DFT results

Within LAK on r²SCAN geometries, an In atom (neighbours O at 2.12, 2.13, 2.13, 2.16, 2.28 and 2.35 Å; nearest metal Zn at 2.95 Å; 5.66 Å from the defect) at an O vacancy holding one H (charge 0; as H on metal; the missing O was bonded to 1 Ga and 2 Zn; nearest metals Ga at 1.7 Å, Zn at 2.1 Å, In at 2.6 Å, Zn at 3.0 Å and Zn at 3.4 Å) in non-crystalline InGaZnO$_4$ (remark: not checked against measurements; a learned potential made the glass; the isotropic part lacks core polarization; this form is never the stable one in HSE06) is found to have an A$_{iso}$(¹¹⁵In) of 41.2 MHz, a ¹¹⁵In A-tensor principal value (smallest by absolute value) of 40.2 MHz, a principal value of A(¹¹⁵In) with the second-largest magnitude of 41.0 MHz and a ¹¹⁵In HFCC (largest-magnitude principal component) of 42.5 MHz.
Within LAK on r²SCAN geometries, an In atom (neighbours O at 2.14, 2.15, 2.16, 2.18, 2.39 and 2.46 Å; H at 2.13 Å; nearest metal Zn at 2.99 Å; 2.13 Å from the defect) at interstitial H (charge 0; as H on metal; nearest metals Zn at 1.7 Å, Zn at 1.9 Å, In at 2.1 Å, In at 2.7 Å and Zn at 3.1 Å) in non-crystalline In-Zn oxide of metal composition In:Zn = 1:3 (remark: a learned potential made the glass; the structure isn't a minimum in HSE06; the isotropic part lacks core polarization; this form is never the stable one in HSE06) is found to have an A$_{iso}$(¹¹⁵In) of -101 MHz, a ¹¹⁵In A-tensor principal value (smallest by absolute value) of -80.0 MHz, a principal value of A(¹¹⁵In) with the second-largest magnitude of -110 MHz and a ¹¹⁵In HFCC (largest-magnitude principal component) of -112 MHz.